First-principles data

tungsten impurity at the Σ5 (210)[001] symmetric tilt boundary in fcc iridium (Ir-site substitution, solute areal density 3.03 nm⁻²) was studied in r2SCAN, where its nearest-neighbor W-Ir distance (shortest) equals 2.59 Å, its Bader charge of the W solute equals 1.35 e and its normal expansion relative to the clean grain boundary equals 0.02 Å.